Calculated properties

the aqueous cleavage of the Si-Si bond of SiHF2-SiH3 (a cluster model of silicon) by HF2⁻, 3 further explicit waters, etchant at 1 mol/L, associative path by ωB97M-V/SMD//B3LYP-D4 (remark: this method missed its lab check) -> Gibbs energy change ΔG for forming the prereaction complex from the separated reactants at 25 °C 11.8 kJ/mol, G(TS1) − G(separated reactants) for Si–F formation at 25 °C 12.2 kJ/mol, free energy of intermediate 1 (adduct) at 25 °C with respect to the separated reactants -8.2 kJ/mol, free energy of the second transition state (Si–F bond formation and hydrogen transfer) with respect to the isolated reactants at 25 °C 22.8 kJ/mol, second-intermediate free energy referenced to the free reactants (adduct, 25 °C) 20.4 kJ/mol, Gibbs energy of the third transition state relative to the separated reactants (Si-Si breaks, 25 °C) 54.0 kJ/mol
NiCp(NO) adsorbed on Al/Ni-terminated NiAl(110) by RPBE//rev-vdW-DF2 (remark: the same calculation in rev-vdW-DF2 missed its lab check) -> adsorption energy E_ads (negative = bound) -0.57 eV, energy of formation from Ni(s), CH4(g), NH3(g), H2O(g) and H2(g) 9.02 eV
Al2O3 on In0.5Ga0.5As(110), mean line of the regular Al atoms inside the amorphous Al2O3 in a stack by PBEsol on HSE06 geometries (remark: one small model of the interface; the alloy is an ordered stand-in; the frozen core made Al's shifts 12% off in test molecules) -> standard deviation of per-atom Al 2p shifts in the initial-state approximation 0.32 eV
elementary step CH2N* → HCN* + H* on the N-terminated (10-11) surface of ε-phase TaN by harmonic transition-state theory on RPBE//rev-vdW-DF2 -> log₁₀ of the forward rate constant k_f (s⁻¹) at 200 °C 7.7, log₁₀ of the forward rate constant k_f (s⁻¹) at 300 °C 8.7, log₁₀ of the forward rate constant k_f (s⁻¹) at 400 °C 9.5, log10 of the reverse rate constant in s⁻¹ at 300 °C, per site at unit coverages 2.0
amorphous multicomponent oxide with In, Ga and Zn cations in a mole ratio of 5:1:3, O atom (bonded to 3 In; 3.66 Å from the defect) at an O vacancy holding one H (charge -1; as H on metal; the missing O was bonded to 3 In and 1 Zn; nearest metals In at 1.9 Å, Zn at 2.3 Å, In at 2.3 Å, In at 2.5 Å and In at 3.7 Å) by r²SCAN (remark: such values missed their lab check; a learned potential made the glass; it may ionize in a larger cell; metals trap two of the electrons, and in HSE06 such forms are almost never as stable as charge +1) -> ¹⁷O C_Q 6.02 MHz, electric-field-gradient (EFG) asymmetry η 0.40
gas-phase ion-pair dissociation e⁻ + CF3CH=CHCF3 → CF3CHCCF3⁺ + H⁻ + e⁻, parent molecule: (E)-1,1,1,4,4,4-hexafluoro-2-butene by ωB97M-V//ωB97X-D3(BJ) (remark: not checked against measurements) -> minimum energy thermochemically required for the reaction at 0 K 13.82 eV
low quartz (silicon dioxide), C–B complex (CO–BSi), charge -1, spin 1, about C1 symmetry, nucleus: O with 2 Si at 1.60 to 1.63 Å, 2.78 Å from the atom with the most spin by HSE -> local p-channel spin population (PAW-sphere projection) 0.019 electrons
free pair of neutral zinc and bismuth atoms, for the lowest-energy unrestricted determinant found by scalar-relativistic LDA (remark: unlike r2SCAN's) -> 2M_S at R = 2.4 Å 1
amorphous InGaZnO4 with an amorphous Al2O3 overlayer, O atom (bonded to 1 Al at 1.72 Å, 1 Zn at 1.87 Å and 1 In at 2.08 Å; 3.1 Å from the defect's centre; 2.0 Å into the amorphous InGaZnO4 from the interface) at an O vacancy with added 2 F (charge 0; 0.5 Å into the amorphous Al2O3 from the interface) in a stack by HSE06 ΔSCF (remark: atoms' shifts narrowly missed their lab check; one small model of the interface; includes a wider rearrangement of the stack; atoms move off their sites) -> O 1s core-level shift relative to the same atom in the defect-free structure 1.05 eV
gaseous nitric acid (HNO3), N atom (bonded to 3 O), gas phase, single molecule by r²SCAN ΔSCF on r²SCAN+rVV10 geometries -> vacuum-referenced N 1s core-level binding energy calibrated against one experimental peak 414.41 eV, N 1s chemical shift referenced to the nitrogen atom bonded to 3 H in the free NH3 molecule 8.89 eV, initial-state contribution to the N 1s core-level shift relative to N bonded to 3 H in gas-phase NH3 9.18 eV, N 1s core-level shift minus its initial-state part, relative to N bonded to 3 H in gas-phase NH3 -0.29 eV
the aqueous cleavage of the Si-O bond of SiF3-OSi(OH)3 (a cluster model of SiO2) by F⁻ with NH4⁺, 3 further explicit waters, etchant at 1 mol/L, its parts already together, associative path by ωB97M-V/SMD//B3LYP-D4 (remark: this method missed its lab check) -> relative electronic energy of the pre-reactive complex (separated reactants set to zero) -67.6 kJ/mol, ΔE_elec of TS1 (Si-F formation) vs. separated reactants -63.3 kJ/mol, electronic energy of the first intermediate (adduct) relative to the separated reactants -113.1 kJ/mol, electronic energy of transition state 2, where the silicon–oxygen bond forms, relative to infinitely separated reactants -97.7 kJ/mol, electronic energy change on forming the second intermediate (an adduct) from the isolated reactants -113.8 kJ/mol, third transition-state electronic energy for 2 hydrogen transfers, referenced to infinitely separated reactants -79.3 kJ/mol
the reaction CHCHC(CC)CHCHCC* → CCHC(CC)CHCHCC* + H* on Ru(0001) by rev-vdW-DF2 -> C-H bond length in the transition state (breaking bond) 1.61 Å, rigid-slab imaginary frequency at the first-order saddle point, given as a positive number 798 cm-1, net atomic Bader charges summed over the adsorbate in the transition state -1.93 e, ZPE(TS) − ZPE(reactant state) -0.09 eV